First-principles data

When the reaction HfCp(NMe2)3 → Hf(C5H5)(NMe2)2* + NMe2* (HfCp(NMe2)3 = (cyclopentadienyl)tris(dimethylamido)hafnium) on bare Cu(100) (1.01 nm² cell, gas at 10 Pa) is calculated with transition-state theory on r2SCAN+rVV10 (remark: this method missed its lab check on sticking probabilities; crowded by its periodic images; the adsorbed molecule has a nearly broken bond), the Arrhenius E_a of the reaction from the adsorbed state at 250 °C is 0.77 eV, the log10 of the pre-exponential factor for the reaction from the adsorbed state in s⁻¹ at 250 °C is 9.7, the base-10 logarithm of the unimolecular rate constant from the adsorbed state in s⁻¹ at 250 °C is 2.4 and the log10 of the forward rate per site in s⁻¹ at 250 °C, ignoring the reverse reaction is 2.4.